Crystal  Space group  Functional  Result
BaMgZnV2O8  Iba2  DFT-r2SCAN  electrons per atom (filled shells, Ba 5p) 5.9; band centre from the valence band top (filled shells, Ba 5p) -10.17 eV; electrons per atom (filled shells, Zn 3d) 9.9; band centre from the valence band top (filled shells, Zn 3d) -4.09 eV; electrons per atom (filled shells, V 3d) 3.0; band centre from the valence band top (filled shells, V 3d) -3.04 eV
triclinic LaBi3Ni4O12  P1, No. 1  r2SCAN+U  electrons per atom (filled shells, Bi 6p) 1.2; band centre from the valence band top (filled shells, Bi 6p) -4.45 eV; electrons per atom (filled shells, Ni 3d) 8.2; band centre from the valence band top (filled shells, Ni 3d) -2.89 eV; electrons per atom (filled shells, O 2p) 5.0; band centre from the valence band top (filled shells, O 2p) -2.97 eV
monoclinic Mo4Cr2Al3C3  C2/c, No. 15  DFT-r2SCAN  electrons per atom (filled shells, Mo 4d) 5.2; band centre from the Fermi level (filled shells, Mo 4d) -3.55 eV; electrons per atom (filled shells, Cr 3d) 5.1; band centre from the Fermi level (filled shells, Cr 3d) -2.42 eV; electrons per atom (filled shells, Al 3p) 2.2; band centre from the Fermi level (filled shells, Al 3p) -3.69 eV
monoclinic C14H8Cl2N4  P21/c, No. 14  r2SCAN+rVV10  electrons per atom (filled shells, C 2p) 2.7; band centre from the valence band top (filled shells, C 2p) -4.89 eV; electrons per atom (filled shells, H 1s) 0.7; band centre from the valence band top (filled shells, H 1s) -5.70 eV; electrons per atom (filled shells, N 2p) 3.1; band centre from the valence band top (filled shells, N 2p) -4.45 eV
orthorhombic BiGaO4  Cmmm, No. 65  DFT-r2SCAN  electrons per atom (filled shells, Ga 4p) 0.7; band centre from the Fermi level (filled shells, Ga 4p) -3.63 eV; electrons per atom (filled shells, O 2p) 4.9; band centre from the Fermi level (filled shells, O 2p) -2.46 eV
tetragonal NiPd4AlP  P4/mmm, No. 123  DFT-r2SCAN  electrons per atom (filled shells, P 3p) 3.6; band centre from the Fermi level (filled shells, P 3p) -5.26 eV
orthorhombic PrPd2Ga  Pnma, No. 62  DFT-r2SCAN  electrons per atom (filled shells, Ga 4p) 2.2; band centre from the Fermi level (filled shells, Ga 4p) -2.72 eV
fredrikssonite (Mg2MnO2(BO3))  -  r2SCAN+U  electrons per atom (filled shells, Mn 3d) 4.9; band centre from the valence band top (filled shells, Mn 3d) -3.80 eV; electrons per atom (filled shells, B 2p) 1.0; band centre from the valence band top (filled shells, B 2p) -5.50 eV; electrons per atom (filled shells, O 2p) 5.2; band centre from the valence band top (filled shells, O 2p) -3.77 eV
KEuO2  P63/mmc  DFT-r2SCAN  electrons per atom (filled shells, O 2p) 4.9; band centre from the valence band top (filled shells, O 2p) -2.30 eV
orthorhombic Ca2InBr5  Cmcm, No. 63  r2SCAN+rVV10  electrons per atom (filled shells, In 5s) 2.0; band centre from the valence band top (filled shells, In 5s) -2.16 eV; electrons per atom (filled shells, In 5p) 0.8; electrons per atom (filled shells, Br 4p) 5.7; band centre from the valence band top (filled shells, Br 4p) -2.15 eV
orthorhombic Ca5Pd6Sn  Immm, No. 71  DFT-r2SCAN  electrons per atom (filled shells, Pd 4d) 9.6; band centre from the Fermi level (filled shells, Pd 4d) -2.88 eV; electrons per atom (filled shells, Sn 5s) 1.5; band centre from the Fermi level (filled shells, Sn 5s) -7.75 eV; electrons per atom (filled shells, Sn 5p) 3.1; band centre from the Fermi level (filled shells, Sn 5p) -3.23 eV
Tl3TaSe3S  R3m  r2SCAN+rVV10  electrons per atom (filled shells, Tl 6s) 1.9; band centre from the valence band top (filled shells, Tl 6s) -4.01 eV; electrons per atom (filled shells, Tl 6p) 1.0; electrons per atom (filled shells, Ta 5d) 3.6; electrons per atom (filled shells, Se 4p) 4.5; band centre from the valence band top (filled shells, Se 4p) -1.70 eV